crystal, space group, method, lowest optical phonon frequency at Γ (imaginary shown as negative) [cm⁻¹]
SrMgTe2, R-3m, DFT (LDA), 87.26